LDA gives In$_{4}$GaSb$_{3}$As$_{2}$ (Cm) a formation energy from the elements of -0.14 eV atom⁻¹.

PET-MAD-S 1.6+D3(BJ) (machine-learned potential) gives ScAlN2 (Cm) a mean atomic volume of 9.7 A^3/atom.

PBEsol predicts that Na$_{2}$PtAs$_{2}$ (Cmcm) (remark: doubtful: it relaxed to a cell whose proportions differ from the given one's by over 8%) has a mean atomic volume of 21.4 A^3/atom.

PBE gives the neutral point defect V$_{\mathrm{Pd}}$ (next to 2 Pd, 2 Pt and 6 Si) in PtPd$_{2}$NiSi$_{4}$ (Pm) (32-atom cell, from the pure elements) a defect formation energy of 2.04 eV.

HSE06 predicts that the (11$\bar{2}$0) facet of ordered Sn$_{0.5}$Ge$_{0.25}$Si$_{0.25}$ (R3m) (8.7 Å film, hydrogen-capped) has an electron affinity (EA) of 3.45 eV.

HSE06@PBE predicts that the (110) surface of HfZrO4 (I41/a) (5.4 Å film) has an E$_{vac}$ − E$_{VBM}$ of 6.42 eV.

LDA gives the (001) surface of CaBi2 (Cmcm) (9.0 Å film) an electronic density of states near the Fermi level (within about 0.2 eV) of 0.439 states/eV per atom.

PBE gives Ga4PAs2Sb (Cm) a bulk modulus of 59 GPa.

PW91 gives the (001) facet of rocksalt MgO (8.4 Å film) an electron affinity (EA) of 1.73 eV. Experimentally, MgO (Fm-3m) has an electron affinity of 1 eV.

PBEsol predicts that the neutral point defect V$_{\mathrm{Zn}}$ (site 2 of 4) in MgCdZn$_{4}$O$_{6}$ (P3m1) (36-atom cell) (remark: doubtful: the moment doesn't fit the electron count, so bands are partly filled on this k-mesh) has a computed maximum gap around the Fermi energy of 0.543 eV and a computed E$_{gap}$ (HOMO-LUMO) of 0.000 eV.

PBE predicts that CdMn$_{3}$Te$_{4}$ (P$\bar{3}$m1) (remark: not the ground state) has an a-axis lattice constant of 4.239 Å, a unit-cell edge length c of 12.71 Å, a crystallographic density D$_{x}$ of 6.614 g/cc, a ⟨d$_{NN}$⟩ of 2.893 Å and a shortest interatomic distance of 2.849 Å.

PBEsol predicts that the (100) facet of Mg$_{2}$SnSiN$_{4}$ (I$\bar{4}$) (9.4 Å film) has an E$_{vac}$ − E$_{VBM}$ of 5.21 eV.